When Ta-substituted rutile GeO2 (P42/mnm) ([Ta] = 1.5×10²¹ cm⁻³, 4.17% of Ge sites) (periodically repeated neutral dopants, lattice constants fixed at the undoped r2SCAN values, no SOC) is calculated with HSE06 on r2SCAN geometries (remark: not checked against measurements), the mean energy of the second-lowest majority-spin Ta d level in the conduction band (above the valence band edge) is 6.48 eV, the bottom of the second-lowest majority-spin Ta d level in the conduction band (above the valence band edge) is 6.42 eV, the top of the second-lowest majority-spin Ta d level in the conduction band (above the valence band edge) is 6.52 eV, the filling of the second-lowest majority-spin Ta d level in the conduction band is 0.0 % and the share on Ta of the second-lowest majority-spin Ta d level in the conduction band is 76 %.
We ran HSE on Mo in an interstitial position in alpha-Al2O3 (No. 167) (charge +1, spin 1/2, about Ci symmetry, nucleus: O with 4 Al at 1.87 to 2.17 Å and 1 Mo at 2.12 Å, 2.12 Å from the atom with the most spin, mean of 2 alike) and found that its isotropic ¹⁷O hyperfine coupling a is -1.13 MHz, its axial ¹⁷O hyperfine coupling b (A∥ = a + 2b) is -5.49 MHz, its quadrupole coupling eQVzz/h of ¹⁷O is -1.20 MHz, its field-gradient asymmetry η is 0.67, its net spin on the atom (in its Voronoi cell) is 0.043 electrons and its net p spin on the atom (in its PAW sphere) is 0.017 electrons.
When an ordered monolayer of the amine C8H19N (R-NH2 → RNH2*, R = octyl) on adsorbate-free Ag(111) surface (1-molecule cell, 4.63 molecules/nm²) is calculated with rev-vdW-DF2 (remark: not checked against measurements), the reaction energy per molecule (from the uncoated surface and the gas, negative if favourable) is -1.03 eV, the reaction energy per area (from the uncoated surface and the gas, negative if favourable) is -4.8 eV/nm² and the work function of the uncoated surface is 4.77 eV.
When K incorporated on the Mo sublattice in Mo3Al (No. 223) (element-rich limits at μi = μi(pure element) or where a vacancy formation energy reaches zero, other compounds neglected) is calculated with optB86b-vdW on r2SCAN geometries (remark: not checked against measurements), the solution energy (Mo-rich, K from bulk K) is 6.63 eV and the solution energy (Al-rich, K from bulk K) is 6.32 eV.
We ran GGA-PBEsol on polar orthorhombic (Pca21) HfO2 with Ga on 9.38% of the cation sites and V on 9.38% of the cation sites (stress-free, one quasi-random Hf26Ga3V3O64 cell, single domain, axis 1 the long one and 3 along the polarization as counted from fluorite) (remark: not checked against measurements; functionals disagree widely) and found that its piezoelectric constant d33,f of a clamped film (along c) is -4.16 pm/V.
When an adlayer of Cp on Al/Cu-terminated η2-CuAl(001) (axes b < c < a) (in-plane cell area 1.48 nm²) is calculated with rev-vdW-DF2 (remark: not checked against measurements), the mean formation energy per adsorbate (0.7 per nm², against CH4(g) and H2(g)) is 4.79 eV, the mean formation energy per adsorbate (1.4 per nm², against CH4(g) and H2(g)) is 4.86 eV, the mean formation energy per adsorbate (2.0 per nm², against CH4(g) and H2(g)) is 4.88 eV, the mean formation energy per adsorbate (2.7 per nm², against CH4(g) and H2(g)) is 4.91 eV, the mean formation energy per adsorbate (3.4 per nm², against CH4(g) and H2(g)) is 5.17 eV and the mean formation energy per adsorbate (4.1 per nm², against CH4(g) and H2(g)) is 5.31 eV.
We ran ωB97M-V/C-PCM//B3LYP-D4 on the aqueous cleavage of the Si-O bond of Si(OH)3-OB(OH)2 (a cluster model of borosilicate glass) by HF2⁻ with NH4⁺ (3 further explicit waters, etchant at 1 mol/L, its parts already together, associative path) (remark: this method missed its lab check) and found that its Gibbs energy of the product complex relative to the separated reactants (25 °C) is 4.8 kJ/mol.
We ran r²SCAN on an O atom (bonded to 1 In and 2 Zn; 3.86 Å from the defect) at interstitial H (charge -1; as a hydroxyl; nearest metals Zn at 2.3 Å, In at 2.4 Å, Zn at 2.5 Å, Zn at 2.6 Å and In at 3.1 Å) in amorphous In-Zn oxide (In:Zn = 1:2) (remark: such values missed their lab check; a learned potential made the glass; it may ionize in a larger cell; metals trap two of the electrons, and in HSE06 such forms are almost never as stable as charge +1; includes a lasting rearrangement of the glass) and found that its quadrupole coupling C_Q of ¹⁷O is 4.10 MHz and its field-gradient asymmetry η is 0.58.
We ran HSE06 ΔSCF on r2SCAN geometries on the F–C complex (F_i–C_i) in 4H-SiC (No. 186) (4H polytype, charge -3, atom: C with 1 C at 1.49 Å and 4 Si at 1.71 to 2.18 Å, part of the defect) (remark: such values missed their lab check) and found that its core-level C 1s binding-energy shift (relative to the mean over C's sites in the perfect crystal) is -3.17 eV.
When a Cl atom (bonded to Nb; Cl-Nb 2.27 Å) of intact adsorbed NbCl5 on α-cristobalite SiO2(101) slab terminated by 2.4 Me3SiO and 2.4 OH groups per nm² of surface (0.61 nm⁻² coverage) is calculated with r2SCAN+rVV10 (remark: one of several forms of this termination), the height above the adsorbate-free surface's top heavy atom is 0.8 Å.
When gaseous TeOBr2 (name: dibromooxotellurium) is calculated with binary-encounter-Bethe (BEB) theory on G0W0 levels//ωB97X-D3(BJ) (remark: this method missed its lab check), the peak total electron-impact ionization cross section is 14.4 Å².
When the reaction HfCl4* + SiI3* → HfCl3* + SiClI3* on Si-terminated HfSi(210) (axes b < c < a) is calculated with RPBE//rev-vdW-DF2 (remark: this method puts whole depositions too far uphill; an adsorbate has partly split; a pose with a barely broken bond is lower), the reaction energy (each species adsorbed separately) is 0.92 eV.